Calculated properties

Task: estimate the r²SCAN+rVV10 result for a free-standing (111) film of 6 cation layers cut from polar orthorhombic (Pca21) HfO2 (polar axis c, with 1 × (OH⁻ added on the positive face and H⁺ added on the negative face), doped with 1 Al for Hf and 1 interstitial H per 45 Å² cell, dopants in the outermost cation layer at the polarization's negative face) (remark: not checked against measurements; includes a lasting rearrangement of the host).
Answer: mean effective coordination number (ECoN) of Al 4.9, average Al bond length 1.839 Å, average q_Bader(Al) 2.50 e, shortest aluminum–hydrogen distance 2.50 Å and bond-vector change averaged over bonds far from the dopants 0.00 Å